| compound | symmetry | system | experimental value | method | remark | result |
|---|---|---|---|---|---|---|
| CrPd6In | P4/mmm | +1.5% uniaxial strain along [100] | - | r²SCAN | - | near-Fermi-level density of states (DOS, window half-width ≈ 0.4 eV) 0.819 states/eV per atom; maximum atom-resolved spin moment 3.392 μB |
| NbS2 | P63/mmc | -2% uniaxial strain along [11-20] | - | HSE06+D3(BJ) | - | near-Fermi-level density of states (DOS, window half-width ≈ 0.4 eV) 0.453 states/eV per atom; E(ε) − E(0) 4.335 meV per atom; uniaxial stress (+ tensile, − compressive) -4.111 GPa |
| Ti$_{4}$CoCu$_{8}$Al$_{3}$ | P4/mmm, tetragonal | at 16 gigapascals | - | HSE | doubtful: the cell isn't fully relaxed | near-Fermi-level density of states (DOS, window half-width ≈ 0.4 eV) 0.380 states/eV per atom; spin polarisation near the Fermi level 6.44 %; maximum atom-resolved spin moment 2.214 μB |
| ScBi$_{3}$Ru$_{2}$O$_{9}$ | C2/m, monoclinic | at 5 gigapascals | - | GGA-PBEsol | - | near-Fermi-level density of states (DOS, window half-width ≈ 0.4 eV) 0.457 states/eV per atom; spin polarisation near the Fermi level -24.79 %; maximum atom-resolved spin moment 0.556 μB |
| Sc$_{8}$Te$_{3}$Se | Amm2, orthorhombic | - | - | r²SCAN | - | near-Fermi-level density of states (DOS, window half-width ≈ 0.4 eV) 0.821 states/eV per atom |
| Ca$_{2}$PdPt$_{5}$Al$_{4}$ | Cmmm, orthorhombic | - | - | DFT-LDA | doubtful | near-Fermi-level density of states (DOS, window half-width ≈ 0.4 eV) 0.262 states/eV per atom |
| CaNi$_{5}$AlGa | Cmcm, orthorhombic | - | - | GGA-PBEsol | - | near-Fermi-level density of states (DOS, window half-width ≈ 0.4 eV) 0.660 states/eV per atom |
| W6Cu7 | R-3m | +3% uniaxial strain along [1-100], other dimensions held | - | HSE | - | near-Fermi-level density of states (DOS, window half-width ≈ 0.4 eV) 0.465 states/eV per atom |
| TaVIr2 | P4/mmm | P4/mmm order with 100% unlike pairs | - | r²SCAN | - | near-Fermi-level density of states (DOS, window half-width ≈ 0.4 eV) 0.923 states/eV per atom |
| Hf$_{4}$ZrS$_{9}$Te | P3m1, trigonal | - | - | r²SCAN+D3(BJ) | - | near-Fermi-level density of states (DOS, window half-width ≈ 0.4 eV) 0.170 states/eV per atom |
| Pt$_{2}$Al | Pmma, orthorhombic | biaxially strained by +3% in the (001) plane | - | TASK | - | near-Fermi-level density of states (DOS, window half-width ≈ 0.4 eV) 0.241 states/eV per atom |
| Cr$_{3}$WTi$_{2}$C$_{6}$ | C2/m, monoclinic | -4.5% [010] uniaxial strain | - | AM05 | - | near-Fermi-level density of states (DOS, window half-width ≈ 0.4 eV) 0.648 states/eV per atom; spin polarisation near the Fermi level 29.44 %; maximum atom-resolved spin moment 1.044 μB |
| Fe$_{2}$PdPtTe$_{8}$ | C2/m, monoclinic | +2% (001) biaxial strain, out-of-plane dimension fixed | - | r²SCAN | doubtful: the cells may be in different spin or electronic states, so their differences needn't come from the stated change | near-Fermi-level density of states (DOS, window half-width ≈ 0.4 eV) 0.562 states/eV per atom; spin polarisation near the Fermi level -9.39 %; maximum atom-resolved spin moment 2.461 μB; E(ε) − E(0) 0.568 meV per atom; average in-plane stress (tensile positive) 0.941 GPa |
| TaMnIr$_{2}$ | Pmmm, orthorhombic | at 4 gigapascals | - | GGA-PBEsol | not the ground state | near-Fermi-level density of states (DOS, window half-width ≈ 0.4 eV) 0.819 states/eV per atom; maximum atom-resolved spin moment 1.939 μB |
| HfTaW6S12Se4 | Imm2 | at 2 GPa | - | rev-vdW-DF2 | - | near-Fermi-level density of states (DOS, window half-width ≈ 0.4 eV) 0.196 states/eV per atom |
| Sb$_{4}$S$_{3}$ | R-3m, rhombohedral | - | - | MS-B86bl | - | near-Fermi-level density of states (DOS, window half-width ≈ 0.4 eV) 0.109 states/eV per atom |
| Au$_{2}$CuPd$_{7}$Sn$_{2}$ | Cm, monoclinic | - | - | HSE03+SOC | - | near-Fermi-level density of states (DOS, window half-width ≈ 0.4 eV) 0.332 states/eV per atom |
| La$_{4}$Cu$_{4}$As$_{3}$P | Imm2, orthorhombic | at 6 gigapascals | - | LAK | - | near-Fermi-level density of states (DOS, window half-width ≈ 0.4 eV) 0.578 states/eV per atom |
| AuCu3-type UPb$_{3}$ | Pm-3m, cubic | - | ordered moment 1.7 μB (AuCu3 type, for U, neutron diffraction or Mössbauer) | GGA-PBEsol | - | near-Fermi-level density of states (DOS, window half-width ≈ 0.4 eV) 1.984 states/eV per atom; G$_{VRH}$ 25.61 GPa; VRH-averaged elastic modulus E 68.08 GPa; maximum atom-resolved spin moment 2.410 μB; VRH Poisson's ratio 0.329; longitudinal sound velocity v$_{l}$ (polycrystalline) 2.737 km/s |
| In$_{5}$AlN$_{4}$P$_{2}$ | R3, rhombohedral | - | - | revTPSS | - | near-Fermi-level density of states (DOS, window half-width ≈ 0.4 eV) 0.104 states/eV per atom |
| Ti$_{3}$TaC$_{3}$ | Cmcm, orthorhombic | - | - | AM05 | - | near-Fermi-level density of states (DOS, window half-width ≈ 0.4 eV) 0.369 states/eV per atom |
| V$_{4}$CoNi$_{3}$Si$_{4}$ | Pmm2, orthorhombic | - | - | r²SCAN+rVV10 | - | near-Fermi-level density of states (DOS, window half-width ≈ 0.4 eV) 0.567 states/eV per atom |
| CoIrSb$_{2}$O$_{8}$ | P-1, triclinic | +1.5% (010) biaxial strain, out-of-plane dimension fixed | - | r²SCAN | - | near-Fermi-level density of states (DOS, window half-width ≈ 0.4 eV) 0.463 states/eV per atom; E(ε) − E(0) 2.959 meV per atom; average in-plane stress (tensile positive) 3.003 GPa |
| CoPt$_{4}$Fe$_{3}$ | I4/mmm, tetragonal | - | - | v2-sregTM | not the ground state; doubtful: the cells may be in different spin or electronic states, so their differences needn't come from the stated change | near-Fermi-level density of states (DOS, window half-width ≈ 0.4 eV) 0.678 states/eV per atom; spin polarisation near the Fermi level -24.28 % |
| V$_{3}$Mo$_{3}$Sn$_{2}$ | R-3, rhombohedral | - | - | GGA-PBEsol | - | near-Fermi-level density of states (DOS, window half-width ≈ 0.4 eV) 0.590 states/eV per atom |
| Cr$_{3}$C$_{2}$ (trichromium dicarbide) | Pnma, orthorhombic | at 3 gigapascals | - | GGA-PBEsol | - | near-Fermi-level density of states (DOS, window half-width ≈ 0.4 eV) 0.675 states/eV per atom |
| Sc2Ge2Te7 | C2/m | - | - | r²SCAN | - | near-Fermi-level density of states (DOS, window half-width ≈ 0.4 eV) 0.429 states/eV per atom |
| Zr$_{8}$Co$_{2}$N | C2/m, monoclinic | - | - | vdW-DF | doubtful: the average over energy may be far from the value at the Fermi level itself, and can even change the other way | near-Fermi-level density of states (DOS, window half-width ≈ 0.4 eV) 0.949 states/eV per atom |
| FeRuCu2O8 | I-4 | on the lattice of FeRuAg2O8 | - | r²SCAN | - | near-Fermi-level density of states (DOS, window half-width ≈ 0.4 eV) 0.384 states/eV per atom; spin polarisation near the Fermi level 28.96 %; maximum atom-resolved spin moment 1.362 μB |
| ZrAgSb | Pnma, orthorhombic | - | - | GGA-PBEsol | - | near-Fermi-level density of states (DOS, window half-width ≈ 0.4 eV) 0.456 states/eV per atom |
| V3MnGa2C2 | P-3m1 | P-3m1 order with 17% unlike pairs | - | optPBE-vdW | - | near-Fermi-level density of states (DOS, window half-width ≈ 0.4 eV) 0.610 states/eV per atom; spin polarisation near the Fermi level 3.79 %; maximum atom-resolved spin moment 2.338 μB |
| SrLa$_{3}$Mg$_{4}$ | P4/mmm, tetragonal | - | - | GGA-PBEsol | - | near-Fermi-level density of states (DOS, window half-width ≈ 0.4 eV) 1.048 states/eV per atom |